DFT results

We ran r2SCAN on Be₃EuO₄ (space group P6̄2c) and found that its saturation magnetization is 1.01 T. When Y3Ni (space group Pnma) is calculated with r2SCAN, the saturation magnetization is 0.079 T and the Fermi-level spin polarization is 3 %. When antiperovskite AgFe₃N is calculated with r2SCAN, the saturation magnetization is 1.61 T and the Fermi-level spin polarization is -79 %. We ran r2SCAN on V6CoRu5 (space group Immm) and found that its saturation magnetization is 0.43 T and its Fermi-level spin polarization is 70 %. We ran r2SCAN on Ru₅VTa₆ (space group Cmmm) and found that its saturation magnetization is 0.031 T and its Fermi-level spin polarization is 21 %. We ran r2SCAN+rVV10 on NpIn₃Cl₇ (space group Cm) and found that its saturation magnetization is 0.11 T. We ran r2SCAN+U on Mn₃O₂F₄ (space group P1̄) and found that its saturation magnetization is 1.45 T. When RbEuBi (space group P4/nmm) is calculated with r2SCAN+rVV10, the saturation magnetization is 0.61 T.